At the r2SCAN shifted to the HSE06 gap level, Rb2NbOF5 (I4mm) shows a refractive index at long wavelengths of 1.52, an electronic permittivity of 2.30, a refractive index at 589 nm of 1.53, a birefringence at long wavelengths of 0.099, a birefringence at 589 nm of 0.107 and a Abbe number of 59.